- +0.3%-strained Si containing 3×10¹⁶ Ga atoms/cm³: VASP (PBEsol) binding energy (BE) 43.2 meV, impurity freeze-out temperature 130 K
- GaP with 2×10¹⁶ cm⁻³ Mg at +0.3% strain: VASP (r2SCAN) binding energy (BE) 47.8 meV, root mean square (RMS) radius 2.41 nm, impurity freeze-out temperature 126 K